r2SCAN+D3(BJ)-ATM predicts that an O-for-N substitution (ON) (next to 3 Mo and 3 W) in TaW2Mo2N5 (space group P3m1) (1/20 substitution) has a substitutional energy of -0.52 eV. DFT-LDA predicts that a Mn-for-Ni substitution (MnNi) in NiCu2 (space group Fm-3m) (1/8 substitution) has a substitutional energy of 0.89 eV. DFT (PBEsol) predicts that an In-for-Re substitution (InRe) in HgReO3 (space group Pm-3m) (1/8 substitution) (remark: doubtful: it includes the strain energy of another functional's geometry) has a substitutional energy of 0.23 eV. DFT (PBE) predicts that a P-for-Ge substitution (PGe) (site 3 of 5) in Sn3Si3CGe5 (space group P3m1) (1/15 substitution) (remark: doubtful: it includes the strain energy of another functional's geometry) has a substitutional energy of 0.56 eV. MACE-MPA-0 (machine-learned potential) predicts that a Ge-for-As substitution (GeAs) in Cu2Sb-type Mn2As (1/8 substitution) has a substitutional energy of 0.35 eV. PBE+D3(BJ) predicts that an Y-for-Hf substitution (YHf) in beta-HfNI (1/8 substitution) has a substitutional energy of 0.36 eV. DFT (PBE) gives an In-for-Zn substitution (InZn) in ilmenite-type ZnGeO3 (space group R-3) (1/8 substitution) (remark: doubtful) a substitutional energy of 1.14 eV. DFT (PBE) gives a Cu-for-Li substitution (CuLi) in LiAg (space group R-3m) (1/16 substitution) a substitutional energy of 0.33 eV. DFT (PBE) predicts that a Si-for-Ga substitution (SiGa) (site 3 of 4) in Ga6P5As (space group R3) (1/12 substitution) has a substitutional energy of 1.35 eV. PBE+D4 predicts that a Zn-for-Mg substitution (ZnMg) in Li7Mg (space group P-6m2) (1/6 substitution) (remark: doubtful: it includes the strain energy of another functional's geometry) has a substitutional energy of 0.05 eV. DFT (PBE) predicts that a Zr-for-W substitution (ZrW) (next to 6 Ge and 4 Si) in WSiGe (space group Pmmn) (1/8 substitution) has a substitutional energy of -0.92 eV. optB88-vdW gives an Al-for-B substitution (AlB) in InBP2 (space group P-4m2) (1/8 substitution) (remark: doubtful: it includes the strain energy of another functional's geometry) a substitutional energy of -2.07 eV. PET-OMAD-S (machine-learned potential) gives Cl substituting for Te (site 2 of 6) in InSb3Te6 (space group R3m) (1 in 24) (remark: doubtful: it includes the strain energy of another functional's geometry) a substitutional energy of -0.59 eV. DFT (PBEsol) gives a Si-for-Al substitution (SiAl) (12-fold site) in Pt3Zn3Al2 (space group Pm) (1/8 substitution) a substitutional energy of 0.83 eV. WC gives a N-for-C substitution (NC) (next to 3 Nb and 3 Ta) in Ta2NbC3 (space group P-3m1) (1/12 substitution) (remark: doubtful: it includes the strain energy of another functional's geometry) a substitutional energy of -1.42 eV. DFT-LDA predicts that P substituting for Se (6-fold site) in Sb4Se3Te3 (space group P-1) (1 in 9) (remark: doubtful) has a substitutional energy of 1.10 eV.